KAg2SbS4 in I-42m, #121
functional: r2SCAN+rVV10
density: 4.26 g/cm³
energy above competing phases: 8 meV/atom
cohesive energy: 3.27 eV/atom

intermetallic La2Tb3Mg3 in Pn-3m, #224
functional: GGA-PBE
density: 5.66 g/cm³
states at Fermi level: 1.66 per eV per atom

NaBaAgC4 in R3m
functional: r2SCAN meta-GGA
density: 2.76 g/cm³
cohesive energy: 4.90 eV/atom

NpAl2 in Fd-3m
functional: r2SCAN meta-GGA
density: 7.97 g/cm³
energy above competing phases: -95 meV/atom
cohesive energy: 4.29 eV/atom
states at Fermi level: 0.56 per eV per atom
experiment: density = 8.189 g/cm³ (X-ray density)

MnCoPdAl in F-43m
functional: r2SCAN meta-GGA
density: 7.80 g/cm³
cohesive energy: 4.45 eV/atom
states at Fermi level: 0.226 per eV per atom

intermetallic YW2Ga4 in I4/mmm, #139
functional: r2SCAN meta-GGA
density: 10.42 g/cm³
energy above competing phases: 108 meV/atom
cohesive energy: 4.74 eV/atom
states at Fermi level: 0.44 per eV per atom

RbMn4As3 (rubidium manganese arsenide) in P4/mmm, #123
functional: r2SCAN+rVV10
density: 4.96 g/cm³
energy above competing phases: -52 meV/atom
cohesive energy: 3.54 eV/atom

Y2Fe3NiGe2Si2 in C2, #5
functional: r2SCAN meta-GGA
density: 6.31 g/cm³
cohesive energy: 4.97 eV/atom
states at Fermi level: 0.433 per eV per atom

cubic Cs2AgCrCl6
functional: r2SCAN+U+rVV10
density: 4.06 g/cm³
energy above competing phases: -15 meV/atom

Ti4NiAg in P4/mmm
functional: r2SCAN meta-GGA
density: 6.27 g/cm³
energy above competing phases: -1 meV/atom
cohesive energy: 4.54 eV/atom
states at Fermi level: 0.69 per eV per atom

3R-TaS2 in R3m
functional: rev-vdW-DF2
density: 7.02 g/cm³
states at Fermi level: 0.79 per eV per atom
experiment: TaS2 (phase not stated): density = 6.86 g/cm³

Sc2FeSi2 (scandium iron silicide) in P4/mbm, #127
functional: r2SCAN meta-GGA
density: 4.08 g/cm³
energy above competing phases: 76 meV/atom
cohesive energy: 5.06 eV/atom
states at Fermi level: 0.42 per eV per atom

K2CuFeCl6 (potassium copper iron chloride) in C2/m, #12
functional: r2SCAN+rVV10
density: 2.89 g/cm³
energy above competing phases: 11 meV/atom
cohesive energy: 3.42 eV/atom
states at Fermi level: 0.29 per eV per atom

Cs3InH6 (cesium indium hydride) in C2/m, #12
functional: r2SCAN meta-GGA
density: 3.91 g/cm³
cohesive energy: 2.03 eV/atom

GdLuCu2Ge2 (gadolinium lutetium copper germanide) in P3m1, #156
functional: r2SCAN meta-GGA
density: 9.03 g/cm³
energy above competing phases: 0 meV/atom
cohesive energy: 4.70 eV/atom
states at Fermi level: 0.15 per eV per atom

Sr2CaWO6 in C2/m
functional: r2SCAN meta-GGA
density: 5.92 g/cm³
energy above competing phases: 10 meV/atom
cohesive energy: 6.12 eV/atom

V2Br5Cl in P1
functional: r2SCAN+U+rVV10
density: 4.15 g/cm³
energy above competing phases: 2 meV/atom

MnVO3 (manganese vanadium oxide) in Pna2_1, #33
functional: r2SCAN+U
density: 5.11 g/cm³

Ba2Co2O5 (barium cobalt oxide) in Pmma, #51
functional: r2SCAN+U
density: 5.35 g/cm³

intermetallic Ti6RuCu3 in P4mm, #99
functional: r2SCAN+rVV10
density: 6.57 g/cm³
energy above competing phases: 20 meV/atom
cohesive energy: 5.10 eV/atom
states at Fermi level: 0.62 per eV per atom

Y3NiAl3Si2 in P-62m
functional: r2SCAN meta-GGA
density: 4.54 g/cm³
energy above competing phases: -13 meV/atom
cohesive energy: 4.89 eV/atom
states at Fermi level: 0.40 per eV per atom

CaMnC (calcium manganese carbide) in P4_2/mmc, #131
functional: GGA-PBE
density: 3.48 g/cm³
energy above competing phases: 255 meV/atom
cohesive energy: 4.34 eV/atom
states at Fermi level: 0.42 per eV per atom

KTlAg2Se2 (potassium thallium silver selenide) in P2_1/m, #11
functional: r2SCAN+rVV10
density: 7.05 g/cm³
energy above competing phases: 14 meV/atom
cohesive energy: 3.05 eV/atom

Mn3WO6 (manganese tungsten oxide) in R3, #146
functional: GGA-PBE
density: 6.43 g/cm³
energy above competing phases: 59 meV/atom
cohesive energy: 5.57 eV/atom